DFT results

When the (103) surface of Sr2CuTeO6 (I4/m) is calculated with r2SCAN (remark: may be polar), the surface energy is 1.2 J/m2.

We ran the Bethe-Salpeter equation (on r²SCAN's bands) on MgGaAlS4 (I-4) (gap: HSE06) and found that its binding energy of the lowest singlet exciton by the Bethe-Salpeter equation is 0.349 eV, its height of the first bright exciton above the lowest singlet is 0.000 meV, its separation of the lowest singlet from the first that isn't dark is 0.000 meV, its total oscillator strength of the first bright exciton is 1.90 per nm³ and its best-polarised oscillator strength of the first bright exciton is 5.7 per nm³.

When Al$_{5}$As$_{3}$S$_{3}$ (Cm) is calculated with evGW0, the calculated band gap is 3.0 eV.

We ran r2SCAN on CsMgNbO$_{4}$ (cesium magnesium niobium oxide) (F-43m) and found that its volume is 23 Å³/atom.

When ZnAl4As4S (R3m) is calculated with HSE06, the calculated band gap is 2.1 eV.

We ran r2SCAN on AuScO$_{2}$ (gold scandium oxide) (P6$_{3}$/mmc) and found that its lattice thermal conductivity in r2SCAN at 300 K in the best direction is 24.95 W/(m K).

When the (100) surface of Ba2Pd2Sn (Fdd2) is calculated with r2SCAN, the work function is 2.8 eV.

We ran r2SCAN on a (103)-oriented surface of scheelite ThGeO$_{4}$ and found that its surface energy is 1.2 J/m2.

When hexagonal YGaO$_{3}$ (P6$_{3}$cm) is calculated with Boltzmann equation in r²SCAN, the share of the lattice thermal conductivity that is tunnelling between modes at 300 K by the Boltzmann equation in r2SCAN is 7.00 %, the ratio of the best direction's lattice thermal conductivity to the worst's at 300 K by the Boltzmann equation in r2SCAN is 1.54, the lattice thermal conductivity in its worst direction at 300 K by the Boltzmann equation in r2SCAN is 9.55 W/(m K), the mean width of the phonons, as a share of their frequency, in r2SCAN at 300 K is 2.8 % and the mean lattice thermal conductivity at 300 K by the Boltzmann equation in r2SCAN is 11.27 W/(m K).

When La$_{2}$Te (lanthanum telluride) (Pnma) is calculated with r²SCAN+rVV10 (remark: the magnetic order is undecided), the net moment is 0.0 μB/atom.

When Ta$_{3}$Se (tantalum selenide) (P4/nmm) is calculated with r²SCAN, for the best-conducting or the mean polarisation (remark: above a zero of ε1 at 2.19 eV that is too damped to count), the energy of the lowest plasmon for the best-conducting or the mean polarisation is 22.02 eV.

When VNi intermetallic (P4/mmm) is calculated with r2SCAN, the volume is 12 Å³/atom.

We ran r2SCAN on a (010)-oriented surface of GdB (gadolinium boride) (Cmcm) and found that its work function is 3.7 eV.

We ran r2SCAN on TaNbN (tantalum niobium nitride) (P4/nmm) and found that its net moment is 0.0 μB/atom.

We ran r²SCAN+rVV10 on Cd$_{2}$Sn$_{2}$Sb$_{3}$P (C2) and found that its bulk modulus is 49 GPa.

We ran r2SCAN on a (10-10)-oriented surface of LaGeSbO$_{6}$ (P312) (remark: may be polar) and found that its surface energy is 1.4 J/m2.